Computed values

Formula & Space group & Case & Theory & Remark & Result \\
\hline
CoSi2 & Fm-3m & cubic fluorite phase, isotropic in-plane tensile strain in (100), stress-free along the normal & DFT (r2SCAN) & - & perpendicular strain ε⊥ at an in-plane biaxial strain of 12% -8.6 % \\
CsCl-type RuAl(110)–rock-salt TaN(111)–CsCl-type RuAl(110) trilayer with 11 atomic planes of Ta-terminated TaN & - & stack listed bottom to top, 8:12:8 surface unit cells, maximum strain 3%, twist between close-packed rows of successive crystals 7° then 7° & LAK + Landauer transport & the same calculation in r2SCAN missed its lab check on sharp joins of pure metals; an idealized interface; a layer is distorted or partly rebuilt & RA 4.83 fΩ m²; mean reflection coefficient for electrons 86.8 %; Landauer conductance per unit cross-sectional area 0.1797 ×10¹⁵ S/m² \\
bare (110)-oriented molybdenum surface & - & surface Mo atom (bonded to 10 Mo, and to S of the adsorbate; level with the adsorbate-free surface's top heavy atom) beside reacted SF6 (split into S (on Mo) and 6 × F (on Mo)), coverage 0.89 × 10¹⁴ cm⁻² & r2SCAN on r2SCAN+rVV10 geometries & other products may be lower & ground-state q_Bader(Mo) 0.24 e; Bader atomic charge q(Mo) in the core-hole final state, hole charge counted -0.22 e \\
polar orthorhombic (Pca21) Hf0.5Zr0.5O2 with Ge on 6.25% of the cation sites and uncompensated vacancies on 1.56% of the O sites & - & stress-free, one quasi-random Hf15Zr15Ge2O63 cell, uniform polarization reversal with the polar and spacer layers swapping roles & HSE06 on r2SCAN+rVV10 geometries & not checked against measurements; may be too low, as this method's own top may lie elsewhere; another path to the same state is lower & energy barrier to polarisation reversal, ΔEb 33.2 meV per formula unit \\
CaMgSi2O6 (amorphous) & - & reaction Si-O + H2O → Si-OH + H-O of one molecule with one Si-O bond, single site picked for low TS energy, d(Si–O) = 1.61 Å, attacked Si coordination 4 O, leaving O coordination 1 Si + 3 Ca, angles to the bond at that O = 94°, 105°, 136° & PBE0-D3(BJ) on r2SCAN+rVV10 geometries & a learned potential made the glass; the highest of 2 saddles; the attacked bond doesn't fully break & theoretical band gap Eg at Γ for the transition structure 6.71 eV \\
reaction AsH(SiH3)(g) + e⁻ → AsH⁻(g) + SiH3⁺(g) + e⁻ & - & - & B2GP-PLYP-D3(BJ)//ωB97X-D3(BJ) & not checked against measurements & 0 K thermochemical threshold energy 9.61 eV \\
oxygen interstitial in low-density a-InGaZnO4 with a density of 4.75 g cm⁻³ & - & peroxo site, q = 0 geometry: d(O–Ga) = 1.90 and 1.95 Å, d(O′–Zn) = 2.07 Å, d(O′–In) = 2.33 Å & DFT (r2SCAN) & a learned potential made the glass; not checked against measurements, and a related check on crystals missed; a single hole may be bound too weakly; one site in one model & effective correlation energy U_eff -0.10 eV \\
alpha-Al2O3 & - & point defect P_O, -1 charge state, excluding phonon scattering by free carriers, isotropic average & r2SCAN + T-matrix and Boltzmann transport & this method missed its lab check on dopants that give free carriers; the defect's scattering is probably a little low & critical defect density nc for a 10% loss of lattice thermal conductivity (LTC) at room temperature 2.6e+19 cm⁻³; critical defect density nc for a 50% loss of lattice thermal conductivity (LTC) at room temperature 4.2e+20 cm⁻³ \\
β-Si3N4 (0001) with surface densities of 6.0 nm⁻² for NH2 and 6.0 nm⁻² for NH & - & Cl atom (bonded to Si; one of 2 alike) of intact adsorbed SiCl4, coverage 0.67 × 10¹⁴ cm⁻² & HSE06 ΔSCF on r2SCAN+rVV10 geometries & its lab check passed, but had no case like this & EB(Cl 2p3/2) (adsorbate-free surface E_vac = 0, calibrated to one experimental line) 203.59 eV \\
asymmetric 45.0° grain boundary (4 -4 1)/(-1 -14 10) (Σ99) in fcc Ir & - & - & DFT (r2SCAN) & - & r_max of the interstitial voids (to the nearest nucleus) 2.32 angstrom \\
Ru(c-CCHCHCHCHCH)* → Ru* + c-CCHCHCHCHCH* on Ru(10-11) & - & - & r2SCAN+rVV10//rev-vdW-DF2 & the same calculation in rev-vdW-DF2 missed its lab check & ETS − EIS, with the adsorbed reactant as initial state 0.56 eV \\
hydroxylated (0001) face of hexagonal-phase La2O3 in a rearranged configuration with OH, after adsorbing 6.7 molecules of HCl per square nanometer & - & removal of one surface atom as H2O(g), simulation cell with a 1.20 nm² cross-section parallel to the surface & HSE06//r2SCAN+rVV10 & not checked against measurements; a rebuilt layer, which a real surface needn't reach; an upper bound & E_rem, lowest value among the sites found, any ligands sourced from the surface 0.62 eV \\